Simulation summary

We ran ωB97X-D3(BJ) on gaseous SbCl2(NHtBu) (name: (tert-butylamido)dichloroantimony) and found that its net Hirshfeld charge on the Sb atom is 0.47 e, its minimum Hirshfeld charge on a single Cl atom is -0.23 e, its highest Hirshfeld charge on any Cl atom is -0.19 e and its Hirshfeld fragment charge, NH-t-Bu is -0.06 e.